Simulation summary

According to ωB97M-V//ωB97X-D3(BJ), gaseous Zr(CH2tBu)Cl3 (name: trichloro(neopentyl)zirconium) has a positive-ion energy change on relaxing from the neutral's geometry (ion undergoes rearrangement) of -0.88 eV and a ΔE_relax (anion, neutral geometry → anion geometry) of -0.51 eV.
According to ωB97M-V//ωB97X-D3(BJ), gaseous GaCl2(StBu) (name: (tert-butanethiolato)dichlorogallium) has an energy change of the cation on relaxation from the neutral geometry of -0.43 eV.
According to ωB97M-V//ωB97X-D3(BJ), gaseous AcOH (name: acetic acid) has an energy change of the cation on relaxation from the neutral geometry of -0.28 eV.
At the ωB97M-V//ωB97X-D3(BJ) level, gaseous AlH(NMe3) (name: hydrido(trimethylamine)aluminium) shows an energy change of the cation on relaxation from the neutral geometry of -0.32 eV.
According to ωB97M-V//ωB97X-D3(BJ), gaseous Ru(CO)3(py) (name: tricarbonyl(pyridine)ruthenium) has an energy change of the cation on relaxation from the neutral geometry of -1.03 eV and a ΔE_relax (anion, neutral geometry → anion geometry) of -0.26 eV.
At the ωB97M-V//ωB97X-D3(BJ) level, gaseous SiOI2 (name: diiodooxosilicon) shows an energy change of the cation on relaxation from the neutral geometry of -0.41 eV and a ΔE_relax (anion, neutral geometry → anion geometry) of -1.29 eV.
At the ωB97M-V//ωB97X-D3(BJ) level, gaseous Zr(NH2)2 (name: diamidozirconium) (remark: a ground state's spin is unsure; spin-contaminated; not a one-electron transition, so may not be a spectrum's first strong band) shows an energy change of the cation on relaxation from the neutral geometry of -0.11 eV.
At the ωB97M-V//ωB97X-D3(BJ) level, gaseous (SiF3)2O (name: hexafluorodisiloxane) shows an energy change of the cation on relaxation from the neutral geometry of -1.22 eV.
At the ωB97M-V//ωB97X-D3(BJ) level, gaseous Ru(allyl)I(CO)2 (name: (allyl)dicarbonyliodoruthenium) shows an energy change of the cation on relaxation from the neutral geometry of -0.17 eV and a ΔE_relax (anion, neutral geometry → anion geometry) of -0.53 eV.
According to ωB97M-V//ωB97X-D3(BJ), gaseous RuEt(CO)2 (name: dicarbonyl(ethyl)ruthenium) has an energy change of the cation on relaxation from the neutral geometry of -1.42 eV and a ΔE_relax (anion, neutral geometry → anion geometry) of -0.12 eV.
According to ωB97M-V//ωB97X-D3(BJ), gaseous AlMe2(acac) (name: (acetylacetonato)dimethylaluminium) has an energy change of the cation on relaxation from the neutral geometry of -0.60 eV and a ΔE_relax (anion, neutral geometry → anion geometry) of -0.30 eV.
According to ωB97M-V//ωB97X-D3(BJ), gaseous RuFCl3 (name: trichlorofluororuthenium) (remark: a ground state's spin is unsure) has an energy change of the cation on relaxation from the neutral geometry of -0.12 eV and a ΔE_relax (anion, neutral geometry → anion geometry) of -1.46 eV.